1. monoclinic Mg2Sc2MnS6 (110) (#12), 10.4 Å film: HSE06 mean nearest-neighbour (NN) spacing 2.465 Å, vertical distance between the film's topmost and bottommost nuclei 10.08 Å, minimum interatomic distance 2.386 Å
2. monoclinic MnCoO4 (#12), two-dimensional crystal, 2 layers: r2SCAN+D3(BJ) mean nearest-neighbour (NN) spacing 1.873 Å, vertical distance between the top and bottom atoms 6.387 Å, average layer spacing d_avg 4.491 Å
3. V3N2 (R-3c), (0001) surface, 4.7 Å film: r2SCAN mean nearest-neighbour (NN) spacing 1.866 Å, vertical distance between the film's topmost and bottommost nuclei 4.097 Å, minimum interatomic distance 1.842 Å
4. tetragonal RhAg2Zn5 (100) (#139), 7.8 Å film: r2SCAN mean nearest-neighbour (NN) spacing 2.604 Å, vertical distance between the film's topmost and bottommost nuclei 6.124 Å, minimum interatomic distance 2.506 Å